Computed values

Within PBEsol, the band of the rock of CH3 bonded to N (the 3rd highest in wavenumber of 4 such; 2 modes per cell) at the reacting site after the step O-H* + SiMe2(NMe2)2 → O-SiMe(NMe2)2* + CH4 on α-cristobalite SiO₂(101) slab bearing 4.9 single silanols (≡Si-OH) per square nanometer of surface (1.6 nm² cell) (remark: not checked against measurements; the product may have lower forms) is found to have an infrared intensity (per cell, field normal to the surface) of 1.2 km/mol.

The band of the symmetric Hf-Cl stretch of Cl bonded to Hf (one mode per cell) at the reacting site after the step O-H* + HfCl4 → O-HfCl3* + HCl on (0001) surface of β-Si₃N₄ bearing 6.0 OH and 6.0 NH per square nanometer (1.5 nm² cell) was studied in HSE06-D3(BJ) (remark: not checked against measurements; the product may have lower forms; less sure, as it couples to atoms that were held), where its infrared intensity (per cell, field normal to the surface) equals 8.6 km/mol.

The band of the bend of OH bonded to two Hf (the highest in wavenumber of 4 such; one mode per cell) at the reacting site before the step O-H* + HfCl4 → O-HfCl3* + HCl on a-HfO₂ surface at a coverage of 6.7 OH/nm² (1.2 nm² cell) was studied in r²SCAN+rVV10 (remark: not checked against measurements; one small patch, and a learned potential made the glass), where its infrared intensity (per cell, field normal to the surface) equals 11 km/mol.

Within r²SCAN+rVV10, the band of the bend of SiH bonded to three Si (mixed with the twist of SiH2 bonded to C and Si; 5 modes per cell) at the reacting site before the step SiH2CH3* → SiH* + CH4(g) (at two bonded surface atoms (Si-SiH2CH3 and Si-H)) on otherwise H-covered Si(110) (1.3 nm² cell) (remark: not checked against measurements) is found to have an infrared intensity (per cell, field normal to the surface) of 2.2 km/mol.

The band of the skeletal bend at N bonded to two C and Si (the higher in wavenumber of 2 such; one mode per cell) at the reacting site before the step O-H* + O-SiH2(NEt2)* → (O)2SiH2* + HNEt2 (earlier: SiH2(NEt2)2 binds at O-H and loses NEt2 as HNEt2) on a-InGaZnO₄ surface at a coverage of 6.9 OH/nm² (1.2 nm² cell) was studied in PBEsol (remark: not checked against measurements; one small patch, and a learned potential made the glass; rough, from few k-points), where its infrared intensity (per cell, summed over both in-plane directions) equals 93 km/mol.